Simulation summary

At the PET-OMAD-S (machine-learned potential) level, a neutral Pd vacancy (VPd) (site 4 of 4) in Tl9Pd13 [P-3m1] (44-atom host supercell, Tl-rich regime) shows an energy of formation of 0.03 eV.

At the EV93 level, an I-for-Cl substitution (ICl) (site 1 of 2) in NiCs2BrCl5 [I4mm] (20% I substitution) shows a calculated maximum gap around the Fermi energy of 3.616 eV and a calculated energy gap between occupied and unoccupied states of 1.262 eV.

At the DFT-r2SCAN level, K4Si2As3P [Cm] shows a crystal density of 2.679 g/cm3, an average nearest-neighbor distance of 2.751 Å, a lattice parameter a of 14.90 Å, a b of 6.289 Å, a c of 6.973 Å and a conventional unit-cell parameter β of 117.3 °.

According to DFT (LDA), the (11-20) face of Al4Cu3 [R-3m] (7.0 Å thick film) has a workfunction of 4.53 eV.

At the DFT-r2SCAN level, the (11-20) face of SnAg3Mg4 [R-3m] (4.7 Å thick film) shows a surface energy σ of 0.72 J/m².

At the DFT-HSE06 level, gadolinium(III) telluride [Pnma] (remark: doubtful: it includes the strain energy of another functional's geometry) shows a heat of formation of -1.62 eV atom⁻¹.

Experimentally, bulk HfO2 (monoclinic, P21/c) has a band gap of 5.7 eV. At the PBE0@PBE level, the (100) face of hafnium oxide [P4_2/nmc] (8.9 Å thick film) (remark: doubtful: the cell's symmetry or starting geometry may have kept it from a lower structure) shows a calculated E_gap of 5.59 eV.

At the DFT-HSE06 level, In5Pt [I4/mcm] shows a DOS near EF (about ±0.4 eV) of 0.220 states/eV per atom.

According to DFT-HSE06, a neutral C self-interstitial (C_i) in yttrium platinum borocarbide [I4/mmm] (periodic cell with 30 atoms) has a DOS near EF (about ±0.4 eV) of 0.191 states/eV per atom.

At the DFT-HSE06 level, an I-for-S substitution (IS) in HfCuNS [R-3m] (1/8 substitution) shows a calculated maximum gap around the Fermi energy of 1.301 eV and a calculated energy gap between occupied and unoccupied states of 0.000 eV.

According to HSE12, the (11-20) face of BiKTe2 [R-3m] (4.5 Å thick film) has a calculated Eg (direct) of 2.631 eV.

According to r2SCAN+rVV10, a neutral Sn vacancy (VSn) (site 4 of 4) in Sn4GeSi9 [Cm] (relative to the pure elements, supercell of 42 atoms) (remark: doubtful: a label or description may not fit the structure that was computed) has an energy of formation of 1.85 eV.

At the DFT-r2SCAN level, an As-for-Au substitution (AsAu) in L12 CuAu3 (1/24 substitution) (remark: doubtful) shows a DOS near EF (about ±0.4 eV) of 0.315 states/eV per atom.

At the DFT-r2SCAN level, a neutral Pt-on-Se antisite (site 2 of 2) in Pt3TeSSe4 [P3] (27-atom cell) shows a DOS near EF (about ±0.4 eV) of 0.224 states/eV per atom.

At the DFT-r2SCAN level, the (10-10) face of Ag5Pt [P-62m] (4.3 Å thick film) shows a surface energy σ of 1.08 J/m².

According to DFT-r2SCAN, a neutral F vacancy (VF) (site 3 of 5) in AgBaF5 [P-1] (periodic cell with 28 atoms) (remark: doubtful: a label or description may not fit the structure that was computed) has a calculated maximum gap around the Fermi energy of 3.669 eV and a calculated energy gap between occupied and unoccupied states of 0.342 eV.

According to DFT-r2SCAN, Sr4PoS3 [Pm-3m] has a heat of formation of -2.18 eV atom⁻¹.

According to rVV10, MoReS3Se [P2/m] (remark: without LO-TO splitting) has a highest phonon wavenumber at q = 0 (without LO–TO splitting) of 388 cm-1.

According to rVV10, a Na-for-Bi substitution (NaBi) (site 2 of 2) in Bi2SrO4 [C2/m] (1/8 substitution) (remark: doubtful) has an energy of substitution of 2.46 eV.

At the r2SCAN+rVV10 level, Ga2Ta3N [P4_132] shows a calculated E_gap of 0.00 eV.

According to DFT-r2SCAN, an Ag-for-Pd substitution (AgPd) in Al2Pd [Fm-3m] (1/8 substitution) has a DOS near EF (about ±0.4 eV) of 0.369 states/eV per atom.

At the DFT-HSE06 level, a neutral Ca-on-Cu antisite defect (CaCu) in CuIrCa4 [C2/c] (periodic cell with 24 atoms) shows a DOS near EF (about ±0.4 eV) of 0.513 states/eV per atom.

At the DFT-r2SCAN level, an As-for-Si substitution (AsSi) in Y4SiPTe2 [P2/m] (1/4 substitution) shows an energy of substitution of -1.80 eV.

At the GLLB-SC level, a two-dimensional (2D) nanosheet of PtSn2S4Se2 [Cm] (N = 2 layers) shows an electron effective mass of 1.14 m_0.